First-principles data

formula, space group, functional, result
Cs2KLi2SiSe2, P-42m, r2SCAN+rVV10, total magnetic moment per atom 0.00 μ_B/atom
Pt3Sb, I4/mmm, DFT-r2SCAN, average volume per atom 16.8 Å³/atom